r²SCAN run on amorphous InGaZnO4 of low density (4.75 g/cm³), O atom (bonded to 2 In and 2 Zn; to 2 In, 1 Ga and 1 Zn without the defect; 2.18 Å from the defect) at an O vacancy holding one H (charge -1; as H on metal; the missing O was bonded to 1 In, 1 Ga and 2 Zn; nearest metals Zn at 1.7 Å, Ga at 2.0 Å, Zn at 2.3 Å, In at 2.5 Å and Zn at 3.2 Å) (remark: not checked against measurements; a learned potential made the glass; it may ionize in a larger cell; metals trap two of the electrons, and in HSE06 such forms are almost never as stable as charge +1; without the cell's charged background, about 0.2 eV higher per unit of positive charge; with the core hole its sign may differ) finished: initial-state oxygen 1s core-electron binding energy minus its mean value in the film without defects = -0.56 eV, defect-induced initial-state shift in the O 1s binding energy of the same atom = -0.31 eV